When an In-on-Hf substitution adjacent to a Si-on-Hf substitution in monoclinic HfO₂ (space group P2₁/c) (charge 0, spin 1/2, about C1 symmetry, nucleus: O with 1 O at 2.10 Å and 3 Hf at 2.10 to 2.16 Å, 2.1 Å from the atom with the most spin) is calculated with DD-PBE0 on HSE06 geometries (remark: a lower, rearranged state exists), the isotropic hyperfine interaction with the oxygen-17 nucleus is -74.5 MHz, the ¹⁷O anisotropic HFCC A_aniso (A∥ = A_iso + 2A_aniso) is -75.4 MHz, the ¹⁷O nuclear quadrupole coupling e²Qq/h is -6.08 MHz and the Voronoi spin population of the atom is 0.455 electrons.
When Al on Zr's site next to Ga on Zr's site in monoclinic ZrO2 (space group P21/c) (charge -1, spin 1/2, about C1 symmetry, nucleus: O with 1 Ga at 1.91 Å and 2 Zr at 2.13 to 2.19 Å, 2.56 Å from the atom with the most spin) is calculated with HSE (remark: this charge is never the stable one), the isotropic hyperfine interaction with the oxygen-17 nucleus is -16.5 MHz, the ¹⁷O anisotropic HFCC A_aniso (A∥ = A_iso + 2A_aniso) is -12.6 MHz, the ¹⁷O nuclear quadrupole coupling e²Qq/h is -4.17 MHz, the ηQ is 0.54, the Voronoi spin population of the atom is 0.070 electrons and the local s-channel spin population (PAW-sphere projection) is 0.003 electrons.
When a C-on-Al substitution adjacent to a Zr-on-Al substitution in alpha-Al₂O₃ (charge -1, spin 1/2, about C1 symmetry, nucleus: O with 3 Al at 1.76 to 1.84 Å, 2.49 Å from the atom with the most spin) is calculated with HSE (remark: this charge is never the stable one), the isotropic hyperfine interaction with the oxygen-17 nucleus is -40.4 MHz, the ¹⁷O anisotropic HFCC A_aniso (A∥ = A_iso + 2A_aniso) is -7.22 MHz, the ¹⁷O nuclear quadrupole coupling e²Qq/h is 2.61 MHz, the ηQ is 0.69, the Voronoi spin population of the atom is 0.045 electrons and the local s-channel spin population (PAW-sphere projection) is 0.005 electrons.